Simulation summary

Compound  Space group  Functional  Remark  Energy of mixing from BaSr2Ca3 and BaLa2Ca3 in the P4/mmm structure [meV/atom]
Ca3LaSrBa  I4/mmm  mBEEF  doubtful: it includes the strain energy of another functional's geometry  26.37